First-principles data

According to r2SCAN meta-GGA, a Ga atom (bonded to 4 O; 3.14 Å from the defect) at an O vacancy (charge +2; the missing O was bonded to 1 In, 1 Ga and 2 Zn; nearest metals Zn at 1.9 Å, Ga at 2.1 Å, Zn at 2.5 Å, In at 3.0 Å and Ga at 3.1 Å) in InGaZnO4 in the amorphous phase (remark: not checked against measurements; a learned potential made the glass; without the cell's charged background, about 0.2 eV higher per unit of positive charge; with the core hole its sign may differ) has a Ga 1s binding energy shift in the initial-state approximation, relative to the Ga mean in the pristine film of 0.29 eV and an initial-state Ga 1s core-level binding energy shift relative to the same atom in the defect-free structure of 0.30 eV.